Simulation summary

We ran r²SCAN on vacancy-assisted rhodium migration in tantalum carbide (No. 225) (substitutional on the C site, paired with V_C) (remark: this method missed its lab check) and found that its activation energy of diffusion at a fixed vacancy concentration is 2.99 eV.

We ran r²SCAN-D4//ωB97X-D3(BJ) on the reactant complex of the gas-phase reaction Hf(CH3)2Cp2 + HOSiH2OSiH2OH → Hf(OSiH2OSiH2OH)(CH3)Cp2 + CH4 (singlet; path: direct proton transfer from the second OH; second reactant: a molecular model of a pair of neighbouring silanols; surface modeled: silica) (remark: not checked against measurements) and found that its enthalpy at 298 K relative to the separated reactants is -27.4 kJ/mol.

We ran HSE06 on r²SCAN geometries on an O atom (bonded to 3 Ga and 1 Zn at 1.94 to 2.04 Å) in amorphous ternary oxide containing gallium and zinc in a mole ratio of 5 to 1 (quenched sample no. 8, free of defects) (remark: such values missed their lab check; a learned potential made the glass) and found that its quadrupole coupling C_Q of ¹⁷O is 1.72 MHz.

We ran PBEsol ΔSCF on HSE06 geometries on an O atom (bonded to 1 H at 0.97 Å and 2 Hf at 2.13 to 2.23 Å; bonded to the added H; 2.2 Å into the amorphous HfO2 from the interface) at interstitial H (charge +1; 1.3 Å into the amorphous HfO2 from the interface) in a stack of amorphous HfO2 on amorphous SiO2 (remark: atoms' shifts narrowly missed their lab check; one small model of the interface; includes a wider rearrangement of the stack) and found that its core-level O 1s binding-energy shift (relative to the mean line inside the amorphous HfO2 without the defect) is 2.04 eV, its initial-state part of the O 1s shift (relative to the mean line inside the amorphous HfO2 without the defect) is 1.20 eV and its final-state (screening) part of the O 1s shift (relative to the mean line inside the amorphous HfO2 without the defect) is 0.84 eV.

When V diffusion along the Σ7 (21-30)[0001] symmetric tilt grain boundary in hcp Ru is calculated with RPBE (remark: the same calculation in r2SCAN missed its lab check; may depend on the cell's width), the migration barrier of the V interstitial or interstitialcy (along [4-510]) is 3.11 eV.

When Ag in place of one Al atom 2.9 Å below the Al-terminated NiAl(100) surface is calculated with r²SCAN+rVV10 on rescaled rev-vdW-DF2 geometries (remark: the same calculation in rev-vdW-DF2 missed its lab check on pure metals; the clean slab may be magnetic), the substitution energy (Ag taken from solid Ag, Al returned to solid Al) is 1.56 eV.

When gaseous BMe(NMe2)2 (name: bis(dimethylamino)(methyl)borane) is calculated with CCSD(T)//ωB97X-D3(BJ) (remark: not checked against measurements), the adiabatic ionization energy is 7.59 eV.

We ran HSE06 on r²SCAN geometries on substitutional Ni on the In site at the P core of the Lomer edge dislocation in indium phosphide (No. 216) (Burgers vector 1/2⟨110⟩, line along ⟨110⟩, glide plane (001), core structure: 5/7 ring, one defect per 16.7 Å of line) (remark: the same calculation in r2SCAN missed its lab check in Si; includes the potential of a charged line, which depends on the cell; the crystal between the cell's cores is strongly sheared) and found that its binding energy to the dislocation (positive if they attract, Fermi level 0.44 eV above the valence band) is 0.80 eV and its binding energy to the dislocation (positive if they attract, Fermi level 0.91 eV above the valence band) is 0.80 eV.

We ran GGA-PBEsol on the band of the bend of OH bonded to Si (the lower in wavenumber of 2 such; 2 modes per cell) at the reacting site after the step O-H* + SiMe3(OEt) → O-SiMe2(OEt)* + CH4 on a-SiO<sub>2</sub> surface at a coverage of 4.1 OH/nm² (slab model with a cell area of 1.5 nm²) (remark: such values missed their lab check in r2SCAN+rVV10; one small patch, and a learned potential made the glass; the product may have lower forms) and found that its harmonic wavenumber (intensity-weighted mean) is 1098 cm-1.

When interstitial O near the interface of Al2O3 on Ga-terminated GaAs(001) (8.1 Å into the GaAs from interface 2, the lower cation-terminated (001) face of GaAs against Al2O3, bonded to 1 As + 1 Ga at charge 0, bonded to 4 Ga at charge -2, Fermi level at the VBM of GaAs, against O2 molecules) is calculated with HISS (remark: one site in one model; not checked against measurements), the formation energy (charge 0) is -0.93 eV, the formation energy (charge -1) is 1.77 eV and the formation energy (charge -2) is 2.09 eV.

We ran ωB97M-V/C-PCM//B3LYP-D4 on aqueous-phase Si–N bond breaking by H<sub>3</sub>PO<sub>4</sub> in silicon nitride modeled by the SiF<sub>3</sub>-NHSiF<sub>3</sub> cluster (extra explicit waters: 3, etchant: 1 M, mechanism: associative) (remark: this method missed its lab check; ωB97M-V's Si-N barriers are far below those from measured etch rates) and found that its Gibbs energy barrier at 25 °C (largest rise from the reactants or any minimum reached first) is 45.1 kJ/mol and its log10 of the Eyring rate per bond in s⁻¹ (25 °C, 1 mol/L of etchant) is 4.9.

When interstitial O in non-crystalline In-Zn oxide of metal ratio In:Zn = 2:1 (at a site where it rests at charge 0 as a peroxide ion, with O bonded to Zn at 2.02 Å, In at 2.31 Å, and O bonded to In at 2.12 Å, Zn at 2.15 Å, Zn at 2.16 Å, Fermi level at the conduction band minimum, against ½O2) is calculated with DD-PBE0 (remark: a learned potential made the glass; not checked against measurements, and a related check on crystals missed; one site in one model; includes a lasting rearrangement of the glass), the formation energy (charge -2) is -0.70 eV.